Simulation summary

trigonal Mg₂PdAu₅Zn₂Al₂ (P3̄m1), (011̄4) surface by r²SCAN => specific surface energy 0.90 J m-2
monoclinic La₂Cu(SeO₃)₄ (P2₁/c), (101) surface by r²SCAN+U+rVV10 => specific surface energy 0.68 J m-2
triclinic Mg₁₃InTe₇Se₇ (P1), (100) surface by r²SCAN (remark: may be polar) => specific surface energy 0.55 J m-2
tetragonal Fe₅GaAl₂ (I4/mmm), (110) surface by r²SCAN => specific surface energy 1.72 J m-2